First-principles data

Q: What does revTPSS give for Mg2Pb3Se3S2 [Imm2]?
A: The calculated smallest direct gap is 0.920 eV.

Task: estimate the HSE06 result for Cu4CdHgSn2Te8 [Amm2] (at 8 GPa).
Answer: calculated smallest direct gap 0.637 eV

Q: What does DSH give for C4H4N6S2 [C2/c] (P = 2 GPa)?
A: The calculated smallest direct gap is 6.174 eV.

Task: estimate the AM05 result for In2AlPAs2 [Pm] (+1% uniaxial strain parallel to [001]).
Answer: calculated smallest direct gap 0.441 eV

Task: estimate the HSE06 result for AuTaBr6 [R-3] (P = 4 GPa).
Answer: calculated smallest direct gap 1.595 eV

Task: estimate the r2SCAN+D3(BJ) result for CSe2 [P42/mnm] (+2.25% shear strain between [110] and [001]).
Answer: calculated smallest direct gap 2.494 eV

Q: What does PBEsol give for Ca5Bi2OSe [P4/mmm]?
A: The calculated smallest direct gap is 0.774 eV.

Q: What does r2SCAN give for YbFCl [P4/nmm] (P = 12 GPa) (remark: doubtful: two programs disagree under PBEsol; 4f levels left out)?
A: The calculated smallest direct gap is 6.114 eV.

Q: What does DSH give for C12H16CdN2S8 [C2/m] (-1.6% (010) biaxial strain)?
A: The calculated smallest direct gap is 3.582 eV.

Q: What does DSH give for BaAl2HfO6 [P4/mmm]?
A: The calculated smallest direct gap is 4.741 eV.

Q: What does HSE06 give for InGa4P2As3 [Imm2] (-4.5% biaxial strain in the (001) plane, other dimensions held)?
A: The calculated smallest direct gap is 1.958 eV, the energy relative to the unstrained cell is 54.26 meV/atom and the mean in-plane stress, positive in tension is -9.428 GPa.

Task: estimate the B3LYP result for MgHg3Se2Te2 [P3m1].
Answer: calculated smallest direct gap 0.318 eV